{"formula": "orthorhombic Ba2O7Ta2", "sg": "Cmcm, #63", "xc": "the Bethe-Salpeter equation (on r²SCAN's bands, from G0W0's gap)", "theoretical excitation energy of the lowest bright exciton (using the G0W0 quasiparticle gap) [eV]": 4.86}